Q: What does PET-OMat-S (machine-learned potential) give for GaAlAsSb [P3m1, trigonal]?
A: The elastic stiffness coefficient c<sub>44</sub> is 26.32 GPa, the Voigt-Reuss-Hill Poisson ratio ν<sub>VRH</sub> is 0.254, the theoretical Vickers hardness (H<sub>v</sub>, empirical model) is 4.808 GPa, the v<sub>L</sub> (polycrystal) is 4.599 km s⁻¹, the polycrystalline transverse sound velocity is 2.642 km s⁻¹ and the θ<sub>D</sub> from the mean sound velocity is 292.3 K.

Task: estimate the MACE-MPA-0 (machine-learned potential) result for Zr<sub>4</sub>HfCN<sub>4</sub> [R3m, rhombohedral].
Answer: elastic stiffness coefficient c<sub>44</sub> 165.8 GPa, Voigt-Reuss-Hill Poisson ratio ν<sub>VRH</sub> 0.260, v<sub>L</sub> (polycrystal) 7.441 km s⁻¹, polycrystalline transverse sound velocity 4.237 km s⁻¹ and θ<sub>D</sub> from the mean sound velocity 607.7 K

Task: estimate the MACE-MPA-0 (machine-learned potential) result for LaSc<sub>2</sub>N<sub>3</sub> (lanthanum scandium nitride) [P-3m1, trigonal] (lattice fixed to that of YSc<sub>2</sub>N<sub>3</sub>).
Answer: elastic stiffness coefficient c<sub>44</sub> 137.6 GPa

Q: What does SevenNet-0 (machine-learned potential) give for LaNdFeO<sub>4</sub> (lanthanum neodymium iron oxide) [I4mm, tetragonal]?
A: The elastic stiffness coefficient c<sub>44</sub> is 32.86 GPa, the Voigt-Reuss-Hill Poisson ratio ν<sub>VRH</sub> is 0.332, the v<sub>L</sub> (polycrystal) is 5.573 km s⁻¹, the polycrystalline transverse sound velocity is 2.798 km s⁻¹ and the θ<sub>D</sub> from the mean sound velocity is 381.4 K.

Task: estimate the Stillinger-Weber (force field) result for ordered Cd<sub>0.5</sub>Zn<sub>0.5</sub>S [P-4m2, tetragonal] (lattice fixed to that of CdZnSe<sub>2</sub>).
Answer: elastic stiffness coefficient c<sub>44</sub> 41.36 GPa, Voigt-Reuss-Hill Poisson ratio ν<sub>VRH</sub> 0.219, v<sub>L</sub> (polycrystal) 5.019 km s⁻¹, polycrystalline transverse sound velocity 3.009 km s⁻¹ and θ<sub>D</sub> from the mean sound velocity 338.5 K

Task: estimate the MACE-MPA-0 (machine-learned potential) result for NaAg<sub>7</sub>O<sub>4</sub> (sodium silver oxide) [R-3m, rhombohedral].
Answer: elastic stiffness coefficient c<sub>44</sub> 4.36 GPa, Voigt-Reuss-Hill Poisson ratio ν<sub>VRH</sub> 0.470, v<sub>L</sub> (polycrystal) 3.047 km s⁻¹, polycrystalline transverse sound velocity 0.730 km s⁻¹ and θ<sub>D</sub> from the mean sound velocity 92.87 K

Q: What does GFN1-xTB (tight binding) give for ordered Si<sub>0.5</sub>Sn<sub>0.5</sub> [R-3m, rhombohedral]?
A: The elastic stiffness coefficient c<sub>44</sub> is 12.67 GPa, the Voigt-Reuss-Hill Poisson ratio ν<sub>VRH</sub> is 0.364, the theoretical Vickers hardness (H<sub>v</sub>, empirical model) is 2.384 GPa, the v<sub>L</sub> (polycrystal) is 4.000 km s⁻¹, the polycrystalline transverse sound velocity is 1.852 km s⁻¹ and the θ<sub>D</sub> from the mean sound velocity is 208.4 K.

Q: What does GFN1-xTB (tight binding) give for Sn<sub>6</sub>O (tin oxide) [P-31c, trigonal]?
A: The elastic stiffness coefficient c<sub>44</sub> is 56.97 GPa.

Q: What does PBEsol give for intermetallic WSn<sub>2</sub> [P6<sub>2</sub>22, hexagonal]?
A: The elastic stiffness coefficient c<sub>44</sub> is 66.00 GPa, the Voigt-Reuss-Hill Poisson ratio ν<sub>VRH</sub> is 0.282, the v<sub>L</sub> (polycrystal) is 4.506 km s⁻¹, the polycrystalline transverse sound velocity is 2.484 km s⁻¹ and the θ<sub>D</sub> from the mean sound velocity is 307.9 K.

Q: What does PET-OMat-S (machine-learned potential) give for intermetallic MnFePd<sub>3</sub>Ni<sub>3</sub> [P-4m2, tetragonal]?
A: The elastic stiffness coefficient c<sub>44</sub> is 95.19 GPa, the Voigt-Reuss-Hill Poisson ratio ν<sub>VRH</sub> is 0.310, the v<sub>L</sub> (polycrystal) is 5.143 km s⁻¹, the polycrystalline transverse sound velocity is 2.696 km s⁻¹ and the θ<sub>D</sub> from the mean sound velocity is 380.8 K.

Task: estimate the SevenNet-l3i5 (machine-learned potential) result for ScYBiAlO6 [R3].
Answer: elastic stiffness coefficient c<sub>44</sub> 57.68 GPa, Voigt-Reuss-Hill Poisson ratio ν<sub>VRH</sub> 0.319, v<sub>L</sub> (polycrystal) 6.042 km s⁻¹, polycrystalline transverse sound velocity 3.114 km s⁻¹ and θ<sub>D</sub> from the mean sound velocity 444.0 K

Q: What does MACE-MPA-0+D3(BJ) (machine-learned potential) give for MgGeN2 [R-3m]?
A: The elastic stiffness coefficient c<sub>44</sub> is 110.2 GPa, the Voigt-Reuss-Hill Poisson ratio ν<sub>VRH</sub> is 0.229, the v<sub>L</sub> (polycrystal) is 8.243 km s⁻¹, the polycrystalline transverse sound velocity is 4.886 km s⁻¹ and the θ<sub>D</sub> from the mean sound velocity is 757.9 K.

Q: What does AM05 give for ZrZn3 [Pm-3m]?
A: The elastic stiffness coefficient c<sub>44</sub> is 96.39 GPa, the Voigt-Reuss-Hill Poisson ratio ν<sub>VRH</sub> is 0.272, the v<sub>L</sub> (polycrystal) is 5.260 km s⁻¹, the polycrystalline transverse sound velocity is 2.946 km s⁻¹ and the θ<sub>D</sub> from the mean sound velocity is 390.6 K.

Task: estimate the PW91 result for Cu [Fm-3m, cubic].
Answer: elastic stiffness coefficient c<sub>44</sub> 87.11 GPa
Experiment gives Cu (Fm-3m) a C44 of 75.7 GPa (fcc).

Q: What does AM05 give for NaTl-type LiGa?
A: The elastic stiffness coefficient c<sub>44</sub> is 53.58 GPa, the Voigt-Reuss-Hill Poisson ratio ν<sub>VRH</sub> is 0.223, the v<sub>L</sub> (polycrystal) is 4.679 km s⁻¹, the polycrystalline transverse sound velocity is 2.796 km s⁻¹ and the θ<sub>D</sub> from the mean sound velocity is 375.1 K.

Task: estimate the MACE-MPA-0 (machine-learned potential) result for intermetallic NiCu [P4/mmm, tetragonal] (lattice fixed to that of AuCu).
Answer: elastic stiffness coefficient c<sub>44</sub> 47.95 GPa, Voigt-Reuss-Hill Poisson ratio ν<sub>VRH</sub> 0.198, v<sub>L</sub> (polycrystal) 2.439 km s⁻¹, polycrystalline transverse sound velocity 1.497 km s⁻¹ and θ<sub>D</sub> from the mean sound velocity 199.0 K